When the (201) surface of Cu2As (P4/nmm) is calculated with r2SCAN, the surface formation energy is 0.7 J/m^2. When the (201̄) facet of monoclinic InSn₁₆(BF₄)₇F₂₈ (Cm) is calculated with r²SCAN+rVV10 (remark: perhaps lowered by a distortion), the surface formation energy is 0.2 J/m^2. We ran r2SCAN on the (11-20) surface of UPd2Al3 (P6/mmm) and found that its surface formation energy is 1.6 J/m^2. When the (114) facet of tetragonal Cu₂HgSnTe₄ (I4̄) is calculated with r²SCAN+rVV10, the surface formation energy is 0.5 J/m^2. When the (201) facet of tetragonal Zr₅Ge₄ (P4₁2₁2) is calculated with r2SCAN, the surface formation energy is 1.8 J/m^2. We ran r2SCAN on the (120) facet of orthorhombic ordered Mg₀.₇₅Zn₀.₂₅Se (Pmn2₁) and found that its surface formation energy is 0.5 J/m^2. When the (101̄) facet of triclinic Ca₁₆TiSi₇O₃₂ (P1) is calculated with r2SCAN, the surface formation energy is 1.0 J/m^2. We ran r2SCAN on the (001) facet of tetragonal Ti₃Ru₂ (P4/mmm) and found that its surface formation energy is 2.0 J/m^2. We ran r2SCAN on the (112̄2) facet of hexagonal Ta₂Be₃Al (P6₃/mmc) and found that its surface formation energy is 2.8 J/m^2. We ran r2SCAN on the (10-11) surface of Na2Mg3Br8 (R-3m) and found that its surface formation energy is 0.2 J/m^2. When the (001) surface of PbSbO2I (I4mm) is calculated with r²SCAN+rVV10 (remark: may be polar), the surface formation energy is 0.5 J/m^2. When the (112̄3) facet of rhombohedral La₂Pt₃Si (R3̄m) is calculated with r2SCAN, the surface formation energy is 1.0 J/m^2. When the (112) facet of orthorhombic Lu₂Ni₂Al (Immm) (spin-unpolarized) is calculated with LDA, the surface formation energy is 1.6 J/m^2. We ran RPBE on the (310) facet of monoclinic Ni₅B₂ (C2/c) (spin-unpolarized) and found that its surface formation energy is 2.0 J/m^2. When the (101̄1) facet of hexagonal Eu₃H (P6₃/mcm) is calculated with r2SCAN, the surface formation energy is 0.7 J/m^2. We ran r²SCAN+rVV10 on the (110) surface of Cd5Al2Te8 (I-4m2) and found that its surface formation energy is 0.5 J/m^2.